Simulation summary

r2SCAN run on P at the hcp Ru Σ13 (31-40)[0001] symmetric tilt boundary, most energetically favourable interstice, solute density of one atom per 0.83 nm² (remark: this method missed its lab check) finished: E_seg relative to a substitutional site in bulk Ru (negative if bound) = -1.43 eV
r2SCAN run on Ti at the Ru(0001)/TiN(111) coincidence interface with N-terminated TiN, substituting on the most compressed Ru site, one solute atom per 1.01 nm², matched at 16:13 surface cells, rotated by 13.9°, TiN strained by 0.3% and 0.3% (remark: not checked against measurements; an idealized interface, with no sites tried inside the TiN) finished: E_seg relative to a substitutional site in bulk Ru (negative if bound) = -1.96 eV